## amorphous HfO$_{2}$ with 6.7×10¹⁴ OH/cm², reaction [C6H6N]* + InMe3 → Me* + [C6H6N]InMe2 (InMe3 = trimethylindium) at a full inhibitor layer of aniline (bound by aniline + OH* → C6H6N* + H2O; 4.2 per nm²), 1.19 nm² surface unit cell, gas-phase pressure of 10 Pa
transition-state theory on rev-vdW-DF2//r2SCAN+rVV10 results
remark: not checked against measurements; one patch of a glass that a learned potential made; with estimated vibrations
log10 of the net rate per site in s⁻¹, ignoring competing reactions (150 °C): -18.4
log10 of the net rate per site in s⁻¹, ignoring competing reactions (250 °C): -15.5
log10 of the net rate per site in s⁻¹, ignoring competing reactions (350 °C): -13.5

## pristine (100) surface of TiN, reaction [C5H8N]* + Ru(EtCp)2 → EtCp* + [C5H8N]Ru(EtCp)* (Ru(EtCp)2 = bis(ethylcyclopentadienyl)ruthenium) at a full inhibitor layer of pentanenitrile (bound by BuCN → C5H8N* + ½ H2; 2.8 per nm²), less one molecule per cell,, 1.78 nm² surface unit cell, gas-phase pressure of 10 Pa
transition-state theory on r2SCAN+rVV10 results
remark: not checked against measurements; from a constrained structure, not a true saddle; its electronic state is in doubt; the constraint may raise the top; with estimated vibrations
log10 of the net rate per site in s⁻¹, ignoring competing reactions (150 °C): -22.3
log10 of the net rate per site in s⁻¹, ignoring competing reactions (250 °C): -17.1
log10 of the net rate per site in s⁻¹, ignoring competing reactions (350 °C): -14.6

## α-cristobalite SiO$_{2}$(101) with a surface NH$_{2}$ density of 4.9 nm⁻², reaction N-H* + HfCp(NMe2)3 → N-Hf(NMe2)3* + CpH (HfCp(NMe2)3 = (cyclopentadienyl)tris(dimethylamido)hafnium), 1.63 nm² surface unit cell, gas-phase pressure of 10 Pa
transition-state theory on r2SCAN+rVV10 results
remark: this method missed its lab check on sticking probabilities; a higher saddle may lie on the way; a lower path may exist; the slab has a lower form; the surface is metastable, as it has a lower form; with estimated vibrations
log10 of the net rate per site in s⁻¹, ignoring competing reactions (150 °C): -13.5
log10 of the net rate per site in s⁻¹, ignoring competing reactions (250 °C): -11.7
log10 of the net rate per site in s⁻¹, ignoring competing reactions (350 °C): -10.5
log10 of the net rate per site in s⁻¹, ignoring competing reactions (450 °C): -9.6